Simulation summary

With r²SCAN+rVV10, we obtain for VNb$_2$Se$_9$ in P2$_1$/m, no. 11 a max. atomic moment of 1.07 μ_B, a μ$_{0M}$ of 0.00 T, an abs(P(E$_F$)) of 0.00 % and an E(lowest non-FM order) − E(FM) of -16 meV per magnetic atom.
With r2SCAN meta-GGA, we obtain for ZnPd$_2$CoFeV$_3$ in P4mm, no. 99 (remark: the magnetic order is undecided) a max. atomic moment of 2.12 μ_B, a μ$_{0M}$ of 0.00 T and an abs(P(E$_F$)) of 0.00 %.
With r²SCAN+U, we obtain for Cu$_2$Li$_2$O$_3$ in P-1, no. 2 (remark: the magnetic order is undecided) a max. atomic moment of 0.66 μ_B, a μ$_{0M}$ of 0.00 T and an E(lowest non-FM order) − E(FM) of -25 meV per magnetic atom.
Calculations on Fe$_3$MnF$_{10}$ in P1, no. 1 with r²SCAN+U yield a max. atomic moment of 4.14 μ_B, a μ$_{0M}$ of 0.00 T and an E(lowest non-FM order) − E(FM) of -85.9 meV per magnetic atom.
With r²SCAN+U, we obtain for Sc$_2$NiO$_4$ in Cmc2$_1$, no. 36 (remark: the magnetic order is undecided) a max. atomic moment of 1.69 μ_B, a μ$_{0M}$ of 0.32 T and an E(lowest non-FM order) − E(FM) of 0.0 meV per magnetic atom.
With r2SCAN meta-GGA, we obtain for RbOsB$_2$O$_6$ in R-3, no. 148 a max. atomic moment of 1.37 μ_B, a μ$_{0M}$ of 0.00 T and an E(lowest non-FM order) − E(FM) of -32 meV per magnetic atom.
Calculations on RuSiO$_4$ in Pmma, no. 51 with r2SCAN meta-GGA yield a max. atomic moment of 0.67 μ_B, a μ$_{0M}$ of 0.00 T and an E(lowest non-FM order) − E(FM) of -97 meV per magnetic atom.
Calculations on Ca2MnFeO5 in Pnma with r²SCAN+U yield a max. atomic moment of 3.67 μ_B, a μ$_{0M}$ of 0.00 T and an E(lowest non-FM order) − E(FM) of -115 meV per magnetic atom.
Calculations on Mn4Rh2PdPt in I4/mmm with r2SCAN meta-GGA yield a max. atomic moment of 3.96 μ_B, a μ$_{0M}$ of 0.00 T, an abs(P(E$_F$)) of 0.00 % and an E(lowest non-FM order) − E(FM) of -26.5 meV per magnetic atom.
With r2SCAN meta-GGA, we obtain for NiSc2S4 in Imma a max. atomic moment of 1.47 μ_B and a μ$_{0M}$ of 0.00 T.
Calculations on RuAl$_2$O$_6$ in P4$_2$/mnm, no. 136 with r²SCAN+U yield a max. atomic moment of 1.37 μ_B, a μ$_{0M}$ of 0.28 T, an abs(P(E$_F$)) of 80 % and an E(lowest non-FM order) − E(FM) of 28 meV per magnetic atom.
Calculations on SrLaFeTcO6 in P4/mmm with r²SCAN+U yield a max. atomic moment of 3.84 μ_B, a μ$_{0M}$ of 0.00 T and an E(lowest non-FM order) − E(FM) of -342 meV per magnetic atom.
Calculations on Li4CoFeS4 in Pm with r2SCAN meta-GGA yield a max. atomic moment of 3.31 μ_B and a μ$_{0M}$ of 0.00 T.
Calculations on Mn$_2$Ge in Fm-3m, no. 225 with r2SCAN meta-GGA yield a max. atomic moment of 3.98 μ_B, a μ$_{0M}$ of 0.00 T and an E(lowest non-FM order) − E(FM) of -265 meV per magnetic atom.
In the lab, AlMnCo2 (Fm-3m) shows a saturation magnetisation of 0.988 T (bulk). Calculations on AlMnCo$_2$ in Fm-3m, no. 225 with r2SCAN meta-GGA yield a max. atomic moment of 2.86 μ_B, a μ$_{0M}$ of 1.06 T, an abs(P(E$_F$)) of 37 % and an E(lowest non-FM order) − E(FM) of 40 meV per magnetic atom.
Calculations on NbMnCa$_2$O$_6$ in P1, no. 1 with r2SCAN meta-GGA yield a max. atomic moment of 3.45 μ_B, a μ$_{0M}$ of 0.40 T and an E(lowest non-FM order) − E(FM) of 23 meV per magnetic atom.